[rev-vdW-DF2] hydroxylated monoclinic HfO2(-111), with 2.3 terminal OH and 2.3 bridging OH per nm², band of the bend of OH bonded to two Hf (the 4th highest in wavenumber of 6 such; one mode per cell) at the reacting site after the step O-H* + TaCl5 → O-TaCl4* + HCl, 1.3 nm² cell (remark: not checked against measurements; the product may have lower forms): infrared band strength per cell for out-of-plane polarisation = 1.0 km/mol
[rev-vdW-DF2] adsorbate-free Si(001)-(2x1), band of the Ge-Si stretch of SiH3 bonded to Ge (one mode per cell) at the reacting site after the step SiH4(g) → SiH3* + H* (at neighbouring atoms of two dimers in one row (bare Ge and bare Ge)), 2.4 nm² surface cell (remark: not checked against measurements; the product may have lower forms): infrared band strength per cell for out-of-plane polarisation = 0.0 km/mol
[rev-vdW-DF2] hydroxylated α-cristobalite SiO2(101) (single silanols, 4.9 OH/nm²), band of the O-H stretch of OH bonded to Hf (the 2nd highest in wavenumber of 3 such; one mode per cell) at the reacting site after the step O-Hf(NEtMe)(OH)2* + H2O → O-Hf(OH)3* + HNEtMe (earlier: Hf(NEtMe)4 binds at O-H and loses NEtMe as HNEtMe, then H2O replaces the grafted group's NEtMe with OH, releasing HNEtMe (twice)), 1.6 nm² surface cell (remark: not checked against measurements; the product may have lower forms): infrared band strength per cell for out-of-plane polarisation = 1.0 km/mol
[r2SCAN+rVV10] clean (0001) surface of ruthenium, band of the rock of CH3 bonded to three Ru (the higher in wavenumber of 2 such; one mode per cell) at the reacting site before the step Me* + H* → CH4 (earlier: CH4 dissociates at a bond to H), 1.0 nm² surface cell (remark: not checked against measurements): infrared band strength per cell for out-of-plane polarisation = 0.0 km/mol
[PBEsol] Si0.5Ge0.5(100) bearing OH at the Si end and H at the Ge end of each dimer, zigzagging along the dimer row, band of the symmetric Mo-O stretch of O bonded to Mo (one mode per cell) at the reacting site after the step O-H* + MoO2Cl2 → O-MoO2Cl* + HCl, 1.2 nm² surface cell (remark: not checked against measurements; one random arrangement of the alloy; the product may have lower forms): infrared band strength per cell for out-of-plane polarisation = 8.6 km/mol
[r2SCAN+rVV10] β-Si3N4(10-10) surface terminated with 4.5 NH2 and 4.5 NH per nm², band of the scissor of NH2 bonded to Hf and Si (mixed with the scissor of NH2 bonded to Si; one mode per cell) at the reacting site after the step N-H* + Hf(NMe2)4 → N-Hf(NMe2)3* + HNMe2, 1.3 nm² surface cell (remark: not checked against measurements; the product may have lower forms): infrared band strength per cell for out-of-plane polarisation = 1.7 km/mol
[PBEsol] H-terminated diamond(111) (one H per surface C atom), band of the rock of CH3 bonded to N (the 2nd highest in wavenumber of 4 such; 3 modes per cell) at the reacting site after the step C-H* + Hf(NMe2)4 → C-Hf(NMe2)3* + HNMe2, 0.9 nm² surface cell (remark: not checked against measurements; the product may have lower forms): infrared band strength per cell for out-of-plane polarisation = 4.4 km/mol
[PBEsol] amorphous InGaZnO4 with 6.9 OH/nm², band of the Ga-O stretch of OH bonded to Ga and Ti (one mode per cell) at the reacting site after the step O-H* + TiCl4 → O-TiCl3* + HCl, 1.2 nm² surface cell (remark: not checked against measurements; one small patch, and a learned potential made the glass; the product may have lower forms; rough, from few k-points): in-plane IR intensity per cell (x + y) = 140 km/mol
[r2SCAN+rVV10] surface-hydroxylated α-Al2O3(0001) with bridge-bonded OH at an areal density of 15.3 nm⁻², band of the bend of CH bonded to two C and Ru (mixed with the C-C stretch of CH bonded to two C and Ru; the highest in wavenumber of 5 such; 2 modes per cell) at the reacting site after the step O-H* + RuCp2 → O-Ru(C5H5)* + CpH, 1.4 nm² surface cell (remark: not checked against measurements; the product may have lower forms): infrared band strength per cell for out-of-plane polarisation = 0.1 km/mol
[r2SCAN+rVV10] Ge(111):H with one H on every atop site, band of the symmetric Si-C stretch of CH3 bonded to Si (one mode per cell) at the reacting site after the step Ge-H* + SiMe3(NMe2) → Ge-SiMe3* + HNMe2, 1.2 nm² surface cell (remark: not checked against measurements; the product may have lower forms): infrared band strength per cell for out-of-plane polarisation = 5.5 km/mol
[PBEsol] hydroxylated (-111)-oriented monoclinic ZrO2 surface with 4.5 × 10¹⁴ bridging OH/cm², band of the O-H stretch of hydrogen-bonded OH bonded to two Zr (one mode per cell) at the reacting site after the step O-H* + HfCl4 → O-HfCl3* + HCl, 1.3 nm² surface cell (remark: not checked against measurements; the product may have lower forms): infrared band strength per cell for out-of-plane polarisation = 53 km/mol
[PBEsol] bare AlN(10-10), band of the Al-N stretch of N bonded to Al and two C (mixed with the symmetric N-C stretch of CH3 bonded to N; one mode per cell) at the reacting site after the step SiMe3(NMe2) → SiMe3* + NMe2*, 0.9 nm² cell (remark: not checked against measurements; the product may have lower forms; rough, from few k-points): in-plane IR intensity per cell (x + y) = 57 km/mol